Computed values

Calculations on cleavage through a sheet of Si on Al sites in the (111) plane of Al (space group Fm-3m) (3.63 Si per nm² or 1 per 4 primitive cells of the plane, neutral cell, cut between atomic planes 2.30 Å apart) with r2SCAN yield an unrelaxed cleavage energy at full separation of 1.812 J m-2.
Calculations on cleavage along the (10-10) plane of boron nitride (BN) (space group P6<sub>3</sub>/mmc, #194) (layered hexagonal structure, cut between atomic planes 1.44 Å apart, with B and N outermost on both sides) with r²SCAN+rVV10 yield an unrelaxed separation energy at an opening displacement of 1.4 Å of 10.126 J m-2, an unrelaxed separation energy at an opening displacement of 1.9 Å of 11.426 J m-2, an unrelaxed separation energy at an opening displacement of 2.6 Å of 12.175 J m-2, an unrelaxed separation energy at an opening displacement of 3.6 Å of 12.435 J m-2 and an unrelaxed cleavage energy at full separation of 12.527 J m-2.
With r2SCAN, we obtain for (111) cleavage through a layer of substitutional Pd on Cu sites in copper (Cu) (space group Fm-3m, #225) (4.52 Pd per nm² or 1 per 4 primitive cells of the plane, neutral cell, cut between atomic planes 2.06 Å apart) an unrelaxed cleavage energy at full separation of 3.056 J m-2.
Calculations on decohesion at a (111) layer of interstitial hydrogen atoms in iridium (Ir) (space group Fm-3m, #225) (3.91 H per nm² or 1 per 4 primitive cells of the plane, neutral cell, cut between atomic planes 2.22 Å apart) with r2SCAN yield an unrelaxed separation energy at an opening displacement of 2.2 Å of 4.015 J m-2 and an unrelaxed cleavage energy at full separation of 4.242 J m-2.